First-principles data

Calculations on the etch step (*Si)2(*SiH)Si(NH2) + HF(g) → (*Si)2(*SiH)SiF + NH3(g) (HF replacing NH2) on Si(100)-(2×1) surface with one NH2 and one H per dimer (all NH2 on the same side of the dimer row) (1.18 nm² cell) with r2SCAN+rVV10 (remark: this method missed its lab check on barriers) yield a barrier height ΔE‡ above the adsorbed pre-reaction complex of 0.40 eV, an ETS (relative to separated reactants) of -0.41 eV and a backward activation energy Ea,b (adsorbed products as reference) of 0.78 eV.
Calculations on the reaction H(g) + Cl* → HCl(g) (abstraction by a radical) at a surface Ge atom next to Ge on Si(001)-(2×1)-Cl surface (2.36 nm² cell) with RPBE//r2SCAN+rVV10 (remark: r2SCAN+rVV10 missed its lab check on barriers) yield a ΔE‡ (from the adsorbed state) of 0.05 eV, a TS energy vs. separated reactants of 0.13 eV, an energy barrier of the reverse surface reaction, from adsorbed products of 1.38 eV and a maximum uphill energy along the full pathway through desorption, from any state to any later one of 0.13 eV.
Calculations on the reaction O-ZnEt* + N2O → O-Zn(OEt)* + N2 (oxidant's insertion; following O-H* + ZnEt2 → O-ZnEt* + C2H6; the grafted Zn is bonded to one O and one OH of the surface) on OH-covered wurtzite ZnO(0001) with 5.6 bridging OH groups per nm² (1.08 nm² cell) with HSE06-D3(BJ)//r2SCAN+rVV10 (remark: not checked against measurements; a structure isn't fully relaxed; the polar slab has an unscreened field) yield a ΔE‡ (from the adsorbed state) of 1.96 eV, a TS energy vs. separated reactants of 1.66 eV, an energy barrier of the reverse surface reaction, from adsorbed products of 4.66 eV and a maximum uphill energy along the full pathway through desorption, from any state to any later one of 1.96 eV.
Calculations on the reaction As (adatom) + Si (top layer) → As (top layer) + Si (adatom) (an adatom's exchange into the top layer) on clean Si0.5Ge0.5(001)-2×1, strained to the lattice of Si (−2.0%) (2.36 nm² cell) with r2SCAN+rVV10 (remark: not checked against measurements; one random arrangement of the alloy) yield a ΔE‡ of 1.08 eV and a barrier for the reverse reaction of 0.87 eV.
Calculations on the reaction Hf(NMe2)4 → C8H23HfN4* + H* (by C-H scission; Hf(NMe2)4 = tetrakis(dimethylamido)hafnium) at a full inhibitor layer of methanesulfonic acid (bound by MeSO3H → CH3SO3* + ½ H2; 6.1 per nm²), less one molecule per cell, on bare W(110) (1.48 nm² cell) with rev-vdW-DF2//r2SCAN+rVV10 (remark: not checked against measurements; a lower path may exist; an unconfirmed saddle; its electronic state is in doubt; the inhibitors move aside, over an unknown barrier) yield a barrier height measured from the adsorbed state of 1.81 eV.
With r2SCAN+rVV10, we obtain for the reaction MoCl4* → MoCl3* + Cl* (further dissociation; following MoCl5 → MoCl4* + Cl*; the grafted Mo is bonded to one Ru of the surface) on bare Ru(0001) (1.01 nm² cell) (remark: not checked against measurements) a ΔE‡ of 0.24 eV.
Calculations on the etch step (*O)SiF3 + MeOH(g) → *OH + SiF3(OCH3)(g) (MeOH breaking the last Si-O back bond; once the site has reacted with 2 HF) on hydroxylated (101) face of α-cristobalite (SiO2) bearing 4.9 Q³ silanols per nm² (1.63 nm² cell) with r2SCAN+rVV10 (remark: this method missed its lab check on barriers; a higher saddle may lie on the way; the saddle covers only a later part of the step) yield a barrier height ΔE‡ above the adsorbed pre-reaction complex of 1.17 eV and an ETS (relative to separated reactants) of 0.40 eV.
Calculations on the reaction H2(g) + Cl* → H* + HCl(g) (exchange with a surface group; the two bonds swap partners) at a surface C atom on otherwise H-covered 4H-SiC(000-1) (a neighbouring C bears H, 0.98 nm² cell) with HSE06-D3(BJ)//r2SCAN+rVV10 (remark: not checked against measurements) yield a ΔE‡ (from the adsorbed state) of 2.90 eV, a TS energy vs. separated reactants of 2.83 eV and an energy barrier of the reverse surface reaction, from adsorbed products of 3.73 eV.
With rev-vdW-DF2//r2SCAN+rVV10, we obtain for the reaction HfCp(OMe)3 → Hf(C5H5)(OMe)2* + OMe* (HfCp(OMe)3 = (cyclopentadienyl)trimethoxohafnium) on amorphous WO3 with 4.1 OH per nm² (a model of tungsten's native oxide) (1.46 nm² cell) (remark: r2SCAN+rVV10 missed its lab check on barriers; a lower path may exist; a structure isn't fully relaxed; one patch of a glass that a learned potential made; other bonds change too; the adsorbed molecule has a nearly broken bond) a barrier height measured from the adsorbed state of 0.41 eV.
With RPBE//r2SCAN+rVV10, we obtain for the reaction HexSH → C6H13S* + H* (by S-H scission, with the H going to the surface's N; HexSH = hexanethiol) on pristine TiN(100) (1.16 nm² cell) (remark: r2SCAN+rVV10 missed its lab check on barriers; crowded by its periodic images) a barrier height measured from the adsorbed state of 0.31 eV.
Calculations on the reaction O-H* + Hf(NO3)4 → O-Hf(NO3)3* + HNO3 on non-crystalline HfO2 with 6.7 surface OH groups per square nanometer (1.19 nm² cell) with HSE06-D3(BJ)//r2SCAN+rVV10 (remark: r2SCAN+rVV10 missed its lab check on barriers; a lower, reacted state exists; one patch of a glass that a learned potential made) yield a barrier height measured from the adsorbed state of 0.97 eV.
Calculations on the etch step (*N)2SnF2 + H2O(g) → (*N)SnF2(OH) + *NH (H2O breaking the Sn-N back bond; once the site has reacted with 1 HF; Sn in place of the reacting Si atom; the site also has a dative bond to *NH2) on β-phase Si3N4 (0001) surface functionalized with NH2 at 6.0 groups/nm² and NH at 6.0 groups/nm² (1.50 nm² cell) with r2SCAN+rVV10 (remark: this method missed its lab check on barriers; a higher saddle may lie on the way) yield a barrier height ΔE‡ above the adsorbed pre-reaction complex of 1.18 eV, an ETS (relative to separated reactants) of 0.51 eV and a reverse activation barrier of 0.95 eV.
Calculations on the reaction Si (adatom) + Ga (top layer) → Si (top layer) + Ga (adatom) (an adatom's exchange into the top layer) on clean (11-20) surface of GaN (1.14 nm² cell) with RPBE//r2SCAN+rVV10 (remark: not checked against measurements; its electronic state is in doubt) yield a ΔE‡ of 0.86 eV and a barrier for the reverse reaction of 2.93 eV.
With HSE06-D3(BJ)//r2SCAN+rVV10, we obtain for the reaction N-H* + MoCl5 → N-MoCl4* + HCl on amorphous Si2N2O surface model with NH2, OH and NH groups at respective areal densities of 1.7, 3.4 and 3.4 nm⁻² (1.18 nm² cell) (remark: r2SCAN+rVV10 missed its lab check on barriers; includes a surface proton's move; its edge-sharing tetrahedra may be unusually reactive; one patch of a glass that a learned potential made; the slab has a lower form) a barrier height measured from the adsorbed state of 1.01 eV.
Calculations on the reaction Ga(CH3)3(g) + NH2* → NH(Ga(CH3)2)* + CH4(g) (exchange with a surface group; the two bonds swap partners) at a surface Al atom on H-precovered AlN(0001), reaction site excepted (H on three top atoms in four, a neighbouring Al bears H, 1.00 nm² cell) with r2SCAN+rVV10 (remark: not checked against measurements; a lower path may exist; the surface rearranged as it relaxed) yield a ΔE‡ (from the adsorbed state) of 1.41 eV, a TS energy vs. separated reactants of 0.87 eV, an energy barrier of the reverse surface reaction, from adsorbed products of 2.75 eV and a maximum uphill energy along the full pathway through desorption, from any state to any later one of 1.41 eV.
With rev-vdW-DF2//r2SCAN+rVV10, we obtain for the reaction Ga(CH3)3(g) → Ga(CH3)2* + CH3* (dissociative adsorption; Ga(CH3)2 goes to the N atom and CH3 to the Ga atom) at two top atoms that surface each other across a trough (bare Ga and bare N) on clean (10-10) surface of GaN (1.32 nm² cell) (remark: r2SCAN+rVV10 missed its lab check on barriers) a ΔE‡ (from the adsorbed state) of 0.02 eV, a TS energy vs. separated reactants of -1.33 eV and a barrier for the reverse reaction of 0.39 eV.